{"formula": "tetragonal Ba2VNbO6", "sg": "P4/mmm", "xc": "PBEsol", "volume per atom [A^3/atom]": 13.0}
{"formula": "orthorhombic In2GaTe2Se", "sg": "Immm", "xc": "PET-MAD-S 1.6 (machine-learned potential)", "G_Hill [GPa]": 21.56, "VRH Young's modulus [GPa]": 55.39, "polycrystalline Poisson's ratio ν (Hill average)": 0.285, "isotropic aggregate V_P [km/s]": 3.326, "transverse wave speed c_T in a polycrystalline solid [km/s]": 1.825, "elastic Debye temperature θ_D [K]": 201.7}
{"formula": "antiperovskite Sr3SnO", "xc": "PBE", "enthalpy of formation [eV per atom]": -1.51}
{"formula": "monoclinic NaLi2F3", "sg": "P21/m", "xc": "PW91", "remark": "doubtful", "harmonic mean of the directional hole effective masses [m0]": 3.253}
{"formula": "rhombohedral PbSnPBi", "sg": "R3m", "xc": "PET-MAD-S 1.6 (machine-learned potential)", "remark": "doubtful: it relaxed to a cell whose proportions differ from the given one's by over 8%; without LO-TO splitting", "highest-frequency Γ mode without LO–TO splitting [cm^-1]": 229}
{"formula": "Bh CoPt", "sg": "P-6m2", "measured": "CoPt (P4/mmm): density = 15.5 g/cm³", "xc": "PBEsol", "density ρ [g cm⁻³]": 16.11, "mean NN distance [angstrom]": 2.612, "a-axis length [angstrom]": 2.680, "lattice parameter c [angstrom]": 4.210, "average nearest-neighbor distance at the 12-coordinate Pt site [angstrom]": 2.646}
{"formula": "tetragonal Ti3NbCo8", "sg": "P-4m2", "case": "uniaxial strain ε = -2% along [110]", "xc": "PET-OMat-S (machine-learned potential)", "volume per atom [A^3/atom]": 12.2}
{"formula": "CaAl2HfO6", "sg": "R32", "xc": "r2SCAN", "m_e* [m0]": 0.82}
{"formula": "LuScAuGa", "sg": "F-43m", "xc": "LDA", "volume per atom [A^3/atom]": 19.2}
{"formula": "tetragonal CrWVO6", "sg": "P-421m", "case": "+2.4% isotropic strain within the (001) plane", "xc": "r2SCAN", "magnetization M [μB/atom]": 0.56}
{"formula": "InSc3O6", "sg": "R3", "xc": "PBEsol", "m_e* [m0]": 0.57}
{"formula": "MnFeNi6", "sg": "P4/mmm", "case": "-1.5% biaxial strain in the (110) plane", "xc": "MEAM (force field)", "volume per atom [A^3/atom]": 11.1}
{"formula": "monoclinic W4As3Te2Br3", "sg": "Pm", "xc": "PBE+D3(BJ)", "DOS near E_F (about ±0.4 eV) [states/eV per atom]": 0.504}
{"formula": "TaNbCo4", "sg": "R-3m", "case": "+1.5% biaxial strain in the (0001) plane", "xc": "PBEsol", "magnetization M [μB/atom]": 0.16}
{"formula": "hexagonal NbMoN2", "sg": "P-6m2", "xc": "PBE", "density ρ [g cm⁻³]": 8.521, "mean NN distance [angstrom]": 2.203, "a-axis length [angstrom]": 2.920, "lattice parameter c [angstrom]": 5.722, "average nearest-neighbor distance at the 6-coordinate Mo site [angstrom]": 2.195}
{"formula": "Hf2ZrTiN4", "sg": "P2/m", "case": "+2% biaxial strain in the (001) plane, other dimensions held", "xc": "PBE", "DOS near E_F (about ±0.2 eV) [states/eV per atom]": 0.408, "strain energy [meV per atom]": 16.02, "mean biaxial stress (tension positive) [GPa]": 11.07}
{"formula": "tetragonal KLuAlTaO6", "sg": "P4mm", "xc": "MACE-MPA-0 (machine-learned potential)", "wavenumber of the lowest-lying optical phonon at the Brillouin zone centre (negative if imaginary) [cm^-1]": -78.57}
{"formula": "germanium monosulfide", "case": "two-dimensional crystal", "xc": "HSE06@PBE", "computed bandgap energy [eV]": 2.44}
{"formula": "rhombohedral SrAl2TiO6", "sg": "R32", "xc": "PBEsol", "harmonic mean of the directional hole effective masses [m0]": 1.334}
{"formula": "tetragonal Ti2CO2", "sg": "I-4m2", "case": "at p = 4 GPa", "xc": "PBE", "dilatation ΔV/V [%]": -12.89}
{"formula": "YAlIn2N4", "sg": "Pmm2", "xc": "r2SCAN", "density ρ [g cm⁻³]": 6.815, "mean NN distance [angstrom]": 2.225, "a-axis length [angstrom]": 3.241, "lattice constant b [angstrom]": 4.651, "lattice parameter c [angstrom]": 6.492, "average nearest-neighbor distance at the 6-coordinate In site [angstrom]": 2.343}
{"formula": "cubic titanium arsenide", "sg": "Fm-3m", "case": "under biaxial strain of -4.5% in the (001) plane, other dimensions fixed", "xc": "PBE", "remark": "without LO-TO splitting", "highest-frequency Γ mode without LO–TO splitting [cm^-1]": 342}
{"formula": "rhombohedral MgPbSSe", "sg": "R3m", "xc": "PBEsol", "m_e* [m0]": 0.27}
{"formula": "monoclinic TaVMoO8", "sg": "Cm", "case": "-0.75% isotropic strain within the (010) plane", "xc": "PBEsol", "strain energy [meV per atom]": 1.831, "mean biaxial stress (tension positive) [GPa]": -2.518}